[rev-vdW-DF2] Sc8Ta (I4/mmm), neutral Sc vacancy (next to 11 Sc and 1 Ta), 27-atom cell: density of states within about 0.4 eV of the Fermi level = 1.570 states/eV per atom
[HSE06] La6Pd12PtZn4 (Amm2), close pair: density of states within about 0.4 eV of the Fermi level = 0.324 states/eV per atom